compound & space group & system & method & average nearest-neighbor distance ⟨dNN⟩ [Å] & shortest bond length from Sc to its first coordination sphere [Å] & longest Sc bond length in the first coordination shell [Å] \\
\hline
Sc2MnSe4 & Fd-3m & -4.5% uniaxial strain along [001], other dimensions held & GGA-PBEsol & 2.491 & 2.644 & 2.657 \\